r²SCAN+D4 gives LaTaON2 (space group Ima2) a total magnetic moment per atom of 0.0 μB per atom.
DFT (r2SCAN) gives hexagonal LiMoN2 (space group P63/mmc) a total magnetic moment per atom of 0.0 μB per atom.
DFT (r2SCAN) gives MnMoN2 (space group Pbcm) a density ρ of 7.39 g/cm3 and an E_coh of 5.24 eV/atom.
hybrid DFT (HSE06) predicts that tetragonal CsCuMg2Se3 (space group P42/mmc) has a calculated smallest valence-to-conduction band separation at the same k-point of 1.80 eV.
r²SCAN+rVV10 gives chalcopyrite copper indium disulfide a density ρ of 4.81 g/cm3, an energy relative to competing phases of -33 meV per atom and an E_coh of 3.87 eV/atom. Experimentally, it has a density of 4.75 g/cm³ (chalcopyrite).
r²SCAN+U predicts that NiCo2MnO6 (space group R3) has a maximum magnetic moment on an individual atom of 2.64 μB, a Js of 0.00 T and an energy by which FM order is favored over the best competing order of -26 meV per magnetic atom.
DFT (r2SCAN) predicts that cubic Lu4C3 (space group Pm-3m) has a total magnetic moment per atom of 0.0 μB per atom.
r²SCAN+rVV10 gives monoclinic LaYS2I2 (space group P2/c) a density ρ of 4.18 g/cm3, an energy relative to competing phases of 59 meV per atom and an E_coh of 5.04 eV/atom.
hybrid DFT (HSE06) predicts that orthorhombic lanthanum dititanate (space group Cmc21) has a calculated bandgap of 4.4 eV. Experiment gives La2Ti2O7 (P21) an optical gap of 4.0 eV.
hybrid DFT (HSE06) gives NaAuS2 (space group Pmmm) a V/N of 23 A^3/atom.
DFT-PBE gives monoclinic Hf4Ta2V7Mo5 (space group C2/m) a density ρ of 10.60 g/cm3, an energy relative to competing phases of 8 meV per atom, an E_coh of 6.31 eV/atom and an electronic density of states at the Fermi level N(EF) of 1.01 per eV per atom.
HSEsol gives tetragonal Tl2CdSiTe4 (space group I-42m) a calculated smallest valence-to-conduction band separation at the same k-point of 0.93 eV, a calculated Eg^SOC of 0.70 eV, a density ρ of 7.17 g/cm3 and an energy relative to competing phases of -14 meV per atom. Experimentally, Tl2CdSiTe4 (I-42m) has a density of 7.075 g/cm³ (tetragonal, X-ray density).